{"compound": "1T-SnSe2", "space_group": "P-3m1", "method": "r²SCAN+D3(BJ)", "lowest optical phonon frequency at Γ (imaginary shown as negative) [1/cm]": 122.7}
{"compound": "tetragonal ordered Cd0.5Hg0.5S", "space_group": "#122", "system": "+1.5% biaxial strain parallel to (100), zero out-of-plane strain", "method": "Stillinger-Weber (force field)", "lowest optical phonon frequency at Γ (imaginary shown as negative) [1/cm]": 87.81}
{"compound": "orthorhombic MgGeZn2O4", "space_group": "#25", "method": "rVV10", "lowest optical phonon frequency at Γ (imaginary shown as negative) [1/cm]": 86.24}
{"compound": "Au2AgInSb", "space_group": "P3m1", "method": "PET-OMat-S (machine-learned potential)", "lowest optical phonon frequency at Γ (imaginary shown as negative) [1/cm]": 51.96}